Simulation summary

tantalum hemicarbide(001) surface (space group Fd-3m) (4.4 Å thick film) was studied in r²SCAN, where its γ_surf equals 2.4 J/m2. Within MACE-MPA-0 (machine-learned potential), WMoC2(10-10) surface (space group P-3m1) (5.1 Å thick film) is found to have a γ_surf of 2.6 J/m2. B1 sodium fluoride(001) surface (11.4 Å thick film) was studied in r²SCAN, where its γ_surf equals 0.4 J/m2. Within PET-OMat-S (machine-learned potential), lithium zinc thiophosphate(100) surface (space group I-4) (5.7 Å thick film) is found to have a γ_surf of 0.2 J/m2. Within MACE-MPA-0 (machine-learned potential), the (010) surface of W3Ag2 (space group Fmmm) (4.4 Å film) is found to have a γ_surf of 1.8 J/m2. B2 nickel monoaluminide(110) surface (4.1 Å thick film) was studied in WC (remark: doubtful: it includes the strain energy of another functional's geometry), where its γ_surf equals 1.9 J/m2. The (010) surface of B3AlP2As2 (space group Cm) (3.4 Å film) was studied in PET-OMat-S+D3(BJ) (machine-learned potential), where its γ_surf equals 1.0 J/m2. Within PBE, MoSi2-type Au2Al(110) surface (4.7 Å thick film) (remark: doubtful: it includes the strain energy of another functional's geometry) is found to have a γ_surf of 0.7 J/m2. fcc ruthenium(001) surface (9.5 Å thick film) was studied in EAM (force field), where its γ_surf equals 2.9 J/m2. Within PW91, TiMoC2(10-10) surface (space group R-3m) (3.5 Å thick film) (remark: doubtful: it includes the strain energy of another functional's geometry) is found to have a γ_surf of 2.6 J/m2. ZrTaN2(010) surface (space group C2/m) (7.6 Å thick film) was studied in PET-MAD-S 1.6 (machine-learned potential), where its γ_surf equals 2.6 J/m2. A (010)-oriented surface of sinoite (disilicon dinitride oxide) (11.0 Å thick film) was studied in MACE-MPA-0 (machine-learned potential), where its γ_surf equals 2.0 J/m2. Ni2In3(0001) surface (space group P-3m1) (16.1 Å thick film) was studied in PBEsol (remark: doubtful: it includes the strain energy of another functional's geometry), where its γ_surf equals 1.2 J/m2. CoAg(11-20) surface (space group R-3m) (8.1 Å thick film) was studied in EAM (force field), where its γ_surf equals 1.3 J/m2. zirconium diselenide(100) surface (space group Pca21) (13.3 Å thick film) was studied in PBE (remark: doubtful: it includes the strain energy of another functional's geometry), where its γ_surf equals 0.7 J/m2. Within LDA, Ga2Al2GeO8(001) surface (space group C2/m) (7.6 Å thick film) (remark: doubtful: it includes the strain energy of another functional's geometry) is found to have a γ_surf of 1.9 J/m2. eta-AuSn4(001) surface (space group Ccce) (6.5 Å thick film) was studied in r²SCAN, where its γ_surf equals 0.4 J/m2. Within r²SCAN, ScAuGe(11-20) surface (space group P63mc) (6.5 Å thick film) (remark: doubtful: it includes the strain energy of another functional's geometry) is found to have a γ_surf of 1.4 J/m2. CdHgTe2(11-20) surface (space group R3m) (6.9 Å thick film) was studied in PET-OMat-S+D3(BJ) (machine-learned potential), where its γ_surf equals 0.3 J/m2. Within PBEsol, PbCdSe2(100) surface (space group Pmn21) (8.1 Å thick film) is found to have a γ_surf of 0.3 J/m2. The (110) surface of SnS2 (space group I-42d) (9.5 Å film) was studied in LDA, where its γ_surf equals 0.7 J/m2. Within r²SCAN, Ni3In2Sb2(010) surface (space group Cm) (10.2 Å thick film) (remark: doubtful: it includes the strain energy of another functional's geometry) is found to have a γ_surf of 1.1 J/m2. Within PBE, L10 NiPt(110) surface (space group P4/mmm) (9.6 Å thick film) is found to have a γ_surf of 2.0 J/m2. Ag2CuSn(010) surface (space group P21/m) (4.6 Å thick film) was studied in r²SCAN (remark: doubtful: it includes the strain energy of another functional's geometry), where its γ_surf equals 0.8 J/m2. Y2BiO2(100) surface (space group I4/mmm) (7.8 Å thick film) was studied in LDA, where its γ_surf equals 1.2 J/m2. Within PBE, tungsten(311) surface (6.7 Å thick film) is found to have a γ_surf of 3.8 J/m2. Measurements on W (Im-3m) find a mean surface energy of 2.9 J/m² (crystal-vapour). Within EAM (force field), Au4Ag(001) surface (space group C2/m) (18.4 Å thick film) is found to have a γ_surf of 1.3 J/m2. Within r²SCAN, the (110) surface of zinc-blende InSb (space group F-43m) (4.6 Å film) is found to have a γ_surf of 0.4 J/m2. dizirconium silicide(101) surface (space group I4/mcm) (8.2 Å thick film) was studied in PET-OMat-S (machine-learned potential), where its γ_surf equals 1.9 J/m2. Within PW91, BeZnO2(11-20) surface (space group P3m1) (5.9 Å thick film) (remark: doubtful: it includes the strain energy of another functional's geometry) is found to have a γ_surf of 0.9 J/m2. Within PBE, Al3PAsSb(010) surface (space group Imm2) (8.2 Å thick film) is found to have a γ_surf of 0.6 J/m2. GeSc2SeTe3(010) surface (space group Imm2) (8.6 Å thick film) was studied in MACE-MPA-0 (machine-learned potential), where its γ_surf equals 0.2 J/m2.